Simulation summary

Q: What does HSE06-D3(BJ)//r²SCAN+rVV10 give for the etch step (*Si)SiCl3 + H(g) → *Si• + SiHCl3(g) (H• breaking the last Si-Si back bond) on Si(111) with one H on each top Si atom (1.15 nm^2 surface supercell) (remark: this method missed its lab check on barriers; no saddle was found; semilocal DFT tends to lower or remove radicals' barriers)?
A: The largest cumulative energy rise from any state to a later one on the reaction and desorption pathway is 0.47 eV.

Task: estimate the ωB97M-V//ωB97X-D3(BJ) result for the gas-phase dissociation IrCp(NH3)⁻ (rearranged) → Ir(NH3)⁻ (as loosely held pieces) + Cp (remark: not checked against measurements).
Answer: ΔE_diss(0 K) 2.95 eV

Task: estimate the HSE06 result for a substitutional Ag impurity at the Si site in α-quartz SiO2 (P3_221) (lowest-energy configuration for each charge state) (remark: depends on the cell's size; not checked against measurements).
Answer: pressure coefficient of the (-1/-2) charge transition level with respect to the valence band edge -37 meV/GPa and pressure coefficient of the depth of the (-1/-2) charge transition level below the conduction band edge 142 meV/GPa

Q: What does r²SCAN with HSE06 band edges give for interstitial As in cubic GaP (remark: a lower state may be missing)?
A: The (-/0) acceptor level above the valence band is 1.35 eV and the (-/0) acceptor level below the conduction band is 0.91 eV.

Task: estimate the optB88-vdW//rev-vdW-DF2 result for the reaction ZnCl* → Zn* + Cl* on Ni(111) (remark: the same calculation in rev-vdW-DF2 missed its lab check).
Answer: energy barrier for the surface reaction from the adsorbed initial state 0.18 eV

Task: estimate the LAK on r²SCAN geometries result for an O atom (bonded to 2 In, 1 Ga and 1 Zn at 1.86 to 2.29 Å) in amorphous InGaZnO4 (a-InGaZnO4) (melt-quench model no. 1, without defects) (remark: such values missed their lab check; a learned potential made the glass).
Answer: ¹⁷O quadrupolar coupling constant C_Q -1.99 MHz

Q: What does r²SCAN+rVV10 give for tricarbonyl(2,3-dimethylbutadiene)ruthenium adsorbed on β-Si3N4(0001) with 6.0 F and 6.0 NH per nm² (adsorbed without dissociation, 0.67/nm²)?
A: The substrate deformation energy E_def,sub is 0.01 eV, the ΔE_def of the adsorbate is 0.03 eV, the interaction term of the adsorption energy, with adsorbate and surface in their deformed geometries is -0.68 eV and the change in nonlocal dispersion energy on adsorption is -0.46 eV.

Task: estimate the LDA on r²SCAN+rVV10 geometries result for a freestanding Hf0.5Zr0.5O2 membrane with (110) faces and 8 cation layers, derived from the monoclinic P21/c polymorph (Hf and Zr planes interleaved one by one, -1.5% applied biaxial strain, both faces bare) (remark: not checked against measurements).
Answer: surface energy γ (mean of both faces, relative to the equally strained crystal) 1.70 J m⁻², energy with respect to strain-free monoclinic bulk (P21/c) 491.5 meV per cation, bulk energy difference ΔE (equally strained parent crystal minus unstrained monoclinic P21/c) -1.1 meV per cation and magnitude of the vacuum-level step across the film 0.03 eV

Q: What does a collision-limit estimate on ωB97M(2)//PBE0-D3(BJ) give for the gas-phase reaction TaCl5(SMe2) → TaCl5 + Me2S (remark: not checked against measurements)?
A: The maximum possible log10 k∞ at 200 °C, k∞ in s⁻¹ is 7.8, the maximum possible log10 k∞ at 300 °C, k∞ in s⁻¹ is 9.6 and the maximum possible log10 k∞ at 400 °C, k∞ in s⁻¹ is 10.8.

Task: estimate the RPBE result for an unsaturated bond on a Ga atom bonded to three N atoms, close to the interface of Si3N4 on GaN(1-100) (0.7 Å into the GaN from interface 1, total charge 0, reaction: Ga• + H2 → Ga-H + H) (remark: one path at one site in one model; not checked against measurements).
Answer: initial-state energy on the reaction path, measured from the bare neutral dangling bond and isolated H2 1.00 eV and energy of the separated products relative to the separated reactants 1.90 eV

Q: What does r²SCAN+rVV10 give for the reaction HCl(g) → HCl(surface, split or whole) on initially bare rutile SnO2(110), after adsorbing 7.0 HCl per nm² (1.29 nm² cell) (remark: not checked against measurements; a rebuilt layer, which a real surface needn't reach; sensitive to the slab's thickness)?
A: The integral reaction energy at this coverage, averaged from zero coverage is -1.60 eV and the avg. reaction energy, initial coverage 4.7 nm⁻², final coverage as stated is -0.50 eV.

Task: estimate the HSE06 result for near-interface V_N in a SiO2/Si3N4 stack (within a-Si3N4, 3.1 Å beyond interface 1, first shell of 3 Si) (remark: one site in one model; the glass itself may hold the carrier; not converged with the cell's size; this method missed its lab check).
Answer: vertical transition level relative to the a-Si3N4 valence band maximum, q = -3 → -4 4.88 eV, E(q = -4, geometry of q = -3) − E(q = -4, relaxed geometry) 0.79 eV, vertical transition level relative to the a-Si3N4 valence band maximum, q = -4 → -3 3.30 eV, E(q = -3, geometry of q = -4) − E(q = -3, relaxed geometry) 0.80 eV and mass-weighted displacement ΔQ between charge states -3 and -4 3.3 amu^½ Å